crystal	space group	case	functional	remark	result
Heusler Ni2VAl	-	r2SCAN structure	PBEsol + Boltzmann transport with a constant relaxation time	the same calculation in r2SCAN missed its lab check on Hall coefficients for a constant mean free path; the lattice has imaginary phonons at 295 K in one or more functionals	normal Hall coefficient at 295 K (low field, negative for n-type conduction) 0.088 ×10⁻¹⁰ m³/C
antiperovskite La3InN	Pm-3m	r2SCAN structure	HSE06 + Boltzmann transport with a constant mean free path	the same calculation in r2SCAN missed its lab check; without dispersion, so weakly bound layers or chains may lie too far apart	normal Hall coefficient at 295 K (low field, negative for n-type conduction) -5.50 ×10⁻¹⁰ m³/C
LaCu2	P6/mmm	r2SCAN structure	PBEsol + Boltzmann transport with a constant relaxation time	the same calculation in r2SCAN missed its lab check on Hall coefficients for a constant mean free path; the mean Hall coefficient's sign depends on the scattering that is assumed	ordinary R_H (B ∥ a, B → 0, 295 K) -0.823 ×10⁻¹⁰ m³/C; ordinary Hall resistivity per unit field ρ_H/B at 295 K for weak B along c (negative for electron-like conduction) -1.07 ×10⁻¹⁰ m³/C; ordinary R_H at 295 K (low-field limit, directional average, negative if electron-like) -0.905 ×10⁻¹⁰ m³/C
Heusler Ni2ZrIn	Fm-3m	r2SCAN structure	r2SCAN+SOC + Boltzmann transport with a constant mean free path	the same calculation in r2SCAN missed its lab check; the mean Hall coefficient's sign depends on the scattering that is assumed	normal Hall coefficient at 295 K (low field, negative for n-type conduction) -0.003 ×10⁻¹⁰ m³/C
Ca3Ag2Al7	R-3m	r2SCAN structure	r2SCAN + Boltzmann transport with a constant relaxation time	this method missed its lab check on Hall coefficients for a constant mean free path; the mean Hall coefficient's sign depends on the scattering that is assumed	ordinary R_H (B ∥ a, B → 0, 295 K) -0.775 ×10⁻¹⁰ m³/C; ordinary Hall resistivity per unit field ρ_H/B at 295 K for weak B along c (negative for electron-like conduction) 2.13 ×10⁻¹⁰ m³/C; ordinary R_H at 295 K (low-field limit, directional average, negative if electron-like) 0.194 ×10⁻¹⁰ m³/C
Y5Al3C4	P4/mbm	r2SCAN structure	LAK + Boltzmann transport with a constant mean free path	the same calculation in r2SCAN missed its lab check	ordinary R_H (B ∥ a, B → 0, 295 K) -4.32 ×10⁻¹⁰ m³/C; ordinary Hall resistivity per unit field ρ_H/B at 295 K for weak B along c (negative for electron-like conduction) -14.6 ×10⁻¹⁰ m³/C; ordinary R_H at 295 K (low-field limit, directional average, negative if electron-like) -7.75 ×10⁻¹⁰ m³/C
CdMo6S8	R-3	r2SCAN structure	HSE06 + Boltzmann transport with a constant relaxation time	the same calculation in r2SCAN missed its lab check on Hall coefficients for a constant mean free path	ordinary R_H (B ∥ a, B → 0, 295 K) 2.94 ×10⁻¹⁰ m³/C; ordinary Hall resistivity per unit field ρ_H/B at 295 K for weak B along c (negative for electron-like conduction) -6.98 ×10⁻¹⁰ m³/C; ordinary R_H at 295 K (low-field limit, directional average, negative if electron-like) -0.369 ×10⁻¹⁰ m³/C
La7Ni16	I-42m	r2SCAN structure	HSE06 + Boltzmann transport with a constant mean free path	the same calculation in r2SCAN missed its lab check	ordinary R_H (B ∥ a, B → 0, 295 K) 9.21 ×10⁻¹⁰ m³/C; ordinary Hall resistivity per unit field ρ_H/B at 295 K for weak B along c (negative for electron-like conduction) 13.8 ×10⁻¹⁰ m³/C; ordinary R_H at 295 K (low-field limit, directional average, negative if electron-like) 10.7 ×10⁻¹⁰ m³/C
lutetium dodecaboride (LuB12)	Fm-3m	r2SCAN structure	r2SCAN + Boltzmann transport with a constant relaxation time	this method missed its lab check on Hall coefficients for a constant mean free path	normal Hall coefficient at 295 K (low field, negative for n-type conduction) -4.45 ×10⁻¹⁰ m³/C
Lu5Ge3C	P63/mcm	r2SCAN structure	PBEsol + Boltzmann transport with a constant mean free path	the same calculation in r2SCAN missed its lab check; so anisotropic that a polycrystal's value can lie far from the mean	ordinary R_H (B ∥ a, B → 0, 295 K) 8.75 ×10⁻¹⁰ m³/C; ordinary Hall resistivity per unit field ρ_H/B at 295 K for weak B along c (negative for electron-like conduction) -3.90 ×10⁻¹⁰ m³/C; ordinary R_H at 295 K (low-field limit, directional average, negative if electron-like) 4.54 ×10⁻¹⁰ m³/C
Pd5HgSe	P4/mmm	r2SCAN structure	r2SCAN + Boltzmann transport with a constant mean free path	this method missed its lab check; a component's sign depends on the scattering that is assumed	ordinary R_H (B ∥ a, B → 0, 295 K) 6.76 ×10⁻¹⁰ m³/C; ordinary Hall resistivity per unit field ρ_H/B at 295 K for weak B along c (negative for electron-like conduction) -1.99 ×10⁻¹⁰ m³/C; ordinary R_H at 295 K (low-field limit, directional average, negative if electron-like) 3.84 ×10⁻¹⁰ m³/C
Al5Mo	R-3c	r2SCAN structure	r2SCAN + Boltzmann transport with a constant mean free path	this method missed its lab check	ordinary R_H (B ∥ a, B → 0, 295 K) -3.77 ×10⁻¹⁰ m³/C; ordinary Hall resistivity per unit field ρ_H/B at 295 K for weak B along c (negative for electron-like conduction) -3.62 ×10⁻¹⁰ m³/C; ordinary R_H at 295 K (low-field limit, directional average, negative if electron-like) -3.72 ×10⁻¹⁰ m³/C
Nb5Te4	I4/m	r2SCAN structure	r2SCAN+SOC + Boltzmann transport with a constant relaxation time	the same calculation in r2SCAN missed its lab check on Hall coefficients for a constant mean free path; the mean Hall coefficient's sign depends on the scattering that is assumed	ordinary R_H (B ∥ a, B → 0, 295 K) -1.00 ×10⁻¹⁰ m³/C; ordinary Hall resistivity per unit field ρ_H/B at 295 K for weak B along c (negative for electron-like conduction) -5.65 ×10⁻¹⁰ m³/C; ordinary R_H at 295 K (low-field limit, directional average, negative if electron-like) -2.56 ×10⁻¹⁰ m³/C
δ-yttrium dihydride	Fm-3m	r2SCAN structure	r2SCAN+SOC + Boltzmann transport with a constant mean free path	the same calculation in r2SCAN missed its lab check	normal Hall coefficient at 295 K (low field, negative for n-type conduction) 0.129 ×10⁻¹⁰ m³/C
SrCdGe	Pnma	r2SCAN structure, axes b < a < c	r2SCAN + Boltzmann transport with a constant mean free path	this method missed its lab check; its Fermi surface is small, so slight doping could change this greatly; the mean Hall coefficient's sign depends on the scattering that is assumed; the bands' parts of the mean Hall coefficient nearly cancel, so unequal scattering could change even its sign	ordinary R_H (B ∥ a, B → 0, 295 K) -21.7 ×10⁻¹⁰ m³/C; ordinary Hall coefficient R_0 at 295 K in a weak field parallel to b (negative for electron-like carriers) -37.6 ×10⁻¹⁰ m³/C; ordinary Hall resistivity per unit field ρ_H/B at 295 K for weak B along c (negative for electron-like conduction) -28.7 ×10⁻¹⁰ m³/C; ordinary R_H at 295 K (low-field limit, directional average, negative if electron-like) -29.3 ×10⁻¹⁰ m³/C
LuPdGa	Pnma	r2SCAN structure, axes b < a < c	PBEsol + Boltzmann transport with a constant mean free path	the same calculation in r2SCAN missed its lab check; a component's sign depends on the scattering that is assumed; may not be converged; so anisotropic that a polycrystal's value can lie far from the mean	ordinary R_H (B ∥ a, B → 0, 295 K) 0.098 ×10⁻¹⁰ m³/C; ordinary Hall coefficient R_0 at 295 K in a weak field parallel to b (negative for electron-like carriers) -0.497 ×10⁻¹⁰ m³/C; ordinary Hall resistivity per unit field ρ_H/B at 295 K for weak B along c (negative for electron-like conduction) -0.326 ×10⁻¹⁰ m³/C; ordinary R_H at 295 K (low-field limit, directional average, negative if electron-like) -0.242 ×10⁻¹⁰ m³/C